DFT results

[r2SCAN meta-GGA] Ba3Pd3In (Cmcm), (100) surface, ending in Ba3Pd3In over Ba3Pd3In: outward displacement of the outermost In atoms relative to the slab centre = -0.20 Å, outward displacement of the outermost Pd atoms relative to the slab centre = -0.28 Å
[HSE06 hybrid DFT] Ba2V2O7 (C2/m), (11-1) surface, ending in 2 O over V, from the bulk band edges: ionization energy = 7.85 eV
[r2SCAN meta-GGA] CoNiSi (Pnma), neutral Ni vacancy, Ni-rich: formation energy before geometry optimization = 1.63 eV, ΔM_net = 0.2 μB
[r²SCAN+rVV10] (1 1 2)-oriented InBa3Se4Cl surface (I4/mcm), top layer half a plane of In2Cl2, then Se: surface energy γ = 0.54 J/m²